Task: estimate the ωB97X-D3(BJ) result for the gas-phase protolysis TaH3Cp2 + N2H4 → TaH3(NH2NH)Cp + CpH.
Answer: interatomic distance R(Ta-N) of the newly created bond in the first product 1.99 Å, Mayer bond order of the new Ta-N bond in the first product 1.47, Hirshfeld charge of Ta in the first product 0.32 e, r(H–C) for the bond formed in the second product 1.11 Å and Mayer bond order of the new H-C bond in the second product 0.92

Q: What does ωB97X-D3(BJ) give for an intermediate of the gas-phase silylation Ta(N(CH3)2)5 + SiH2Cl2 → Ta(N(CH3)2)4(SiHCl2) + HN(CH3)2 (singlet state, with the old Ta-N and the new H-N as its only reacting bonds)?
A: The Ta–N distance (bond broken in the reaction) is 2.37 Å, the Mayer bond order of the Ta–N bond broken in the reaction is 0.39, the H–Si distance (bond broken in the reaction) is 2.40 Å, the Mayer bond order of the H–Si bond broken in the reaction is 0.19, the tantalum–silicon distance for the bond that the reaction forms is 4.32 Å and the MBO(Ta–Si) for the bond formed during the reaction is 0.00.

Q: What does ωB97X-D3(BJ) give for the gas-phase protolysis Ta(NH2)3Cl2 + NH3 → Ta(NH2)4Cl + HCl?
A: The interatomic distance R(Ta-N) of the newly created bond in the first product is 1.99 Å, the Mayer bond order of the new Ta-N bond in the first product is 1.22, the Hirshfeld charge of Ta in the first product is 0.73 e, the r(H–Cl) for the bond formed in the second product is 1.28 Å and the Mayer bond order of the new H-Cl bond in the second product is 0.99.